Calculated properties

Ga2O3 in the amorphous state, O atom (bonded to 3 Ga; to 4 Ga without the defect; 2.45 Å from the defect) at interstitial H (charge -1; as H on metal; nearest metals Ga at 1.6 Å, Ga at 1.7 Å, Ga at 2.5 Å, Ga at 2.6 Å and Ga at 3.2 Å) by DFT-r2SCAN (remark: such values missed their lab check; a learned potential made the glass; usually not the lowest form at this charge) → ¹⁷O quadrupolar coupling constant C_Q 4.41 MHz, asymmetry parameter of the nuclear quadrupole interaction 0.47
bare W(110), reaction MoCl5 → MoCl4* + Cl* at a full inhibitor layer of diethyl sulfide (bound by Et2S → C2H5S* + C2H5*; 2.7 per nm²), 1.48 nm² cell by optB88-vdW//r2SCAN+rVV10 (remark: not checked against measurements; from a constrained structure, not a true saddle; the inhibitors move aside, over an unknown barrier) → apparent barrier (transition state vs. separated reactants) -2.64 eV, activation barrier from the adsorbed state 0.91 eV, ΔE‡ shift of the TS level by the inhibitor (inhibited − uninhibited, best site on each) 3.35 eV
cubic InP (indium(III) phosphide) (space group F-43m), 90° Shockley partial, Burgers vector 1/6⟨112⟩, line along ⟨110⟩, glide plane (111), core structure: glide set, with the single-period reconstruction, dipole array with cores 20 Å apart by HSE06 on r2SCAN geometries (remark: not checked against measurements) → total energy per unit length of dislocation line, E_core + Eel + ESF, In/P core average 0.527 eV/Å
LiF(100), reaction Li* + F* + Ga(NMe2)3(g) → Li(NMe2)* + GaF(NMe2)2(g) at a top Li atom (originally bonded to 5 F), in-plane supercell area: 1.18 nm2 by RPBE//r2SCAN+rVV10 (remark: not checked against measurements) → reaction energy of the ligand's uptake 2.25 eV
gaseous Ru(OH), name: hydroxoruthenium by B2GP-PLYP-D3(BJ)//ωB97X-D3(BJ) (remark: not checked against measurements) → first vertical ionization energy 7.72 eV, adiabatic ionization energy 7.62 eV
alpha-aluminium oxide (space group R-3c), tungsten interstitial, charge +1, spin 1/2, about Ci symmetry, nucleus: Al with 6 O at 1.83 to 1.98 Å, 3.68 Å from the atom with the most spin, mean of 2 alike by DFT-HSE06 (remark: the sign means little, as η is near 1) → aluminum-27 nuclear quadrupole coupling eQV_zz/h -2.98 MHz, nuclear quadrupole coupling asymmetry η 0.95
CoSi (space group P213), Ar on Si's site by DFT-r2SCAN (remark: not checked against measurements; it's magnetic in only some functionals) → formation energy relative to the most stable Ar site in the extreme Co-rich limit, where a native defect has zero formation energy 0.00 eV, formation energy relative to the most stable Ar site in the extreme Si-rich limit, where a native defect has zero formation energy 0.29 eV, formation energy relative to the most stable Ar site, at the midpoint of the chemical potential range 0.00 eV
low quartz (silicon dioxide), substitutional carbon impurity at the silicon site neighboring a substitutional aluminum impurity at the silicon site, charge +1, spin 1, about C1 symmetry, nucleus: O with 1 Si at 1.60 Å and 1 Al at 1.68 Å, 5.17 Å from the atom with the most spin by DFT-HSE06 → ¹⁷O principal hyperfine coupling constant (smallest in magnitude) 4.11 MHz, principal component of A(¹⁷O) with the second-largest magnitude 4.27 MHz, ¹⁷O A-tensor eigenvalue of largest magnitude -16.6 MHz, core spin-polarisation contribution to A_iso(¹⁷O) 5.77 MHz